DFT results

Within RPBE//rev-vdW-DF2, the reaction cyclo[CCHCHCHCH]* → CHCHCHCHC* on Si-terminated ZrSi2(021) (axes c < a < b) is found to have an activation barrier from the adsorbed reactant of 1.07 eV. Within r2SCAN ΔSCF, an O atom (neighbours Zn at 1.93 Å (which has 4 O), In at 2.18 Å (5 O), In at 2.22 Å (5 O), In at 2.44 Å (6 O); 2.55 Å from the defect) at interstitial H (charge -1; as H on metal; nearest metals In at 1.9 Å, In at 2.1 Å, In at 3.6 Å, In at 3.7 Å and In at 3.8 Å) in amorphous In-Zn oxide (In:Zn = 2:1) (remark: not checked against measurements; a learned potential made the glass; usually not the lowest form at this charge; without the cell's charged background, about 0.2 eV higher per unit of positive charge) is found to have a core-level O 1s binding-energy shift (relative to its element's mean in the defect-free film) of -0.51 eV. Within GGA-PBEsol, a (001) superlattice of rutile TiO2 and GeO2 (2 and 2 cation planes in turn, stress-free) (remark: not checked against measurements) is found to have an energy relative to 0.5 rutile TiO2 + 0.5 rutile GeO2 of 123.2 meV per formula unit. The reaction Ge2H6 → Ge2H5* + H* (with the H going to the surface's N or O, opening one of the surface's Si-N bonds) on amorphous Si2N2O (1.7 NH2/nm², 3.4 OH/nm², 3.4 NH/nm²) (1.18 nm² cell) was studied in r2SCAN+rVV10 (remark: its edge-sharing tetrahedra may be unusually reactive; one patch of a glass that a learned potential made; the slab has a lower form), where its length of the new H-N bond in the product equals 1.01 Å and its length of the new Ge-Si bond in the product equals 2.39 Å. Within PBEsol + Boltzmann transport with electron-phonon scattering, Ag2ScAl [Fm-3m, no. 225] (remark: the same calculation in r2SCAN missed its lab check) is found to have a phonon-limited resistivity at 295 K of 17.8 μΩ cm and an electron mean free path at 295 K, as ρλ over the phonon-limited resistivity of 7.64 nm. Within ωB97M-V//ωB97X-D3(BJ), the gas-phase dissociation Mg(OEt)⁺ → Mg + OEt⁺ (rearranged) (remark: not checked against measurements; unsure, as CCSD(T) disagrees) is found to have a dissociation energy at 0 K of 1.29 eV. Within rev-vdW-DF2, Cu(110) with one Cu atom 3.7 Å below the surface replaced by B (remark: this method missed its lab check on pure metals; a whole plane shifted sideways, so it may depend on the slab's size) is found to have a substitution energy (B taken from gaseous BH3 minus 3/2 H2, Cu returned to solid Cu) of 0.71 eV. An O atom (bonded to 2 In and 2 Zn; 3.98 Å from the defect) at an O vacancy holding one H (charge -1; as H on metal; the missing O was bonded to 3 In and 1 Ga; nearest metals Ga at 2.0 Å, In at 2.2 Å, In at 2.3 Å, In at 2.7 Å and In at 3.0 Å) in underdense amorphous InGaZnO4 of density 5.53 g/cm³ was studied in HSE06 on r2SCAN geometries (remark: such values missed their lab check; a learned potential made the glass; metals trap two of the electrons, and in HSE06 such forms are almost never as stable as charge +1), where its quadrupole coupling C_Q of ¹⁷O equals -3.71 MHz. Within transition-state theory on ωB97M-V//r2SCAN+rVV10, pyrrole adsorbed on amorphous HfO2 with 6.7 OH per 100 Å² of surface (1.19 nm² cell, gas at 10 Pa) (remark: not checked against measurements; one patch of a glass that a learned potential made) is found to have a log10 of the equilibrium fractional coverage by the intact molecule, ignoring reactions (250 °C) of -4.0. Within scalar-relativistic CCSD(T), an isolated system of one neutral silver atom and one neutral lutetium atom (lowest electronic state found, relative to the separate atoms) (remark: not checked against measurements) is found to have an interaction energy (0.45 Å apart) of 5219.9 eV, an interaction energy (0.9 Å apart) of 381.1 eV, an interaction energy (1 Å apart) of 231.7 eV, an interaction energy (1.1 Å apart) of 144.7 eV, an interaction energy (1.2 Å apart) of 92.04 eV and an interaction energy (1.3 Å apart) of 59.19 eV. Within r2SCAN molecular dynamics, the recoil ejection of Br from the surface of Si(111) with singly terminated top-layer atoms (7.8 per nm² carrying Br instead of H, any others keeping H) (kick along the outward normal to the Br atom, which has 1 Br-Si bond to the surface and is outermost, 1.15 nm² cell at 0 K) (remark: this method missed its lab check on differences between elements' cohesive energies) is found to have a threshold recoil energy of 4.58 eV and a ratio of the threshold recoil energy to the frozen-atom removal energy of 1.34. Within r2SCAN+rVV10, the etch step (*O)SiF3 + CHF3(g) → *OCHF2 + SiF4(g) (CHF3 breaking the last Si-O back bond; once the site has reacted with 1 HF) on amorphous SiO2 surface with 4.1 fluorine atoms per square nanometer (at the Si that starts bonded to F at 1.56, F at 1.57, F at 1.57 and O at 1.61 Å, whose 1.61 Å bond breaks, 1.45 nm² cell) (remark: one edge is a state of the slab's back; one patch of a glass that a learned potential made; one site of one small amorphous model; the surface is metastable, as it has a lower form) is found to have a theoretical gap of the thin slab with its surface states (before the step) of 6.46 eV, a theoretical gap of the thin slab with its surface states (at the transition state) of 3.03 eV and a theoretical gap of the thin slab with its surface states (after the step, with any gaseous product gone) of 6.48 eV.